First-principles data

amorphous HfO$_2$/amorphous SiO$_2$ heterostructure, Hf atom (bonded to 6 O at 1.98 to 2.20 Å; 3.7 Å from the defect's centre; 3.5 Å into the amorphous HfO2 from the interface) at interstitial H (charge +1; 4.0 Å into the amorphous HfO2 from the interface) in a stack / r2SCAN ΔSCF on HSE06 geometries (remark: atoms' shifts narrowly missed their lab check; one small model of the interface; includes a wider rearrangement of the stack; the frozen core made Hf's shifts 21% too large in test molecules) / Hf 4f BE shift vs. the same atom without the defect 0.15 eV